DFT results

crystal, functional, remark, result
"Se-Ge-Sb glass (29 at.% Ge and 14 at.% Sb, balance Se)", r2SCAN with HSE06's shift, "a learned potential made the glass; this method failed a lab check: Tauc gap, between like materials", calculated Tauc gap 1.188 eV
tantalum magnesium hafnium zirconium oxide glass (Ta0.56Mg0.26Hf0.11Zr0.07O2.02), r2SCAN with HSE06's shift, a learned potential made the glass, calculated Tauc gap 4.917 eV; refractive index at 633 nm 2.033